Computed values

[DFT-PBE] rhombohedral KNbO3 (R3m): ⟨ε_∞⟩ = 5.130, orientationally averaged refractive index in the long-wavelength limit = 2.265, signed birefringence (n_ε − n_ω) = -0.124 [experiment: KNbO3 (Amm2): electronic permittivity 4.69, refractive index 2.3; KNbO3 (orthorhombic, Amm2): size of the birefringence 0.1789 (single crystal, at 532 nm)]